{"formula": "tetragonal ThIr₂Si₂ (thorium iridium silicide)", "sg": "P4/nmm", "case": "193Ir Mössbauer spectrum", "xc": "r2SCAN", "mean IS (vs. metallic Ir) [mm/s]": 0.55}
{"formula": "Mg6Ir5Cu", "sg": "Cmmm", "case": "193Ir Mössbauer spectrum", "xc": "r2SCAN", "mean IS (vs. metallic Ir) [mm/s]": -0.18}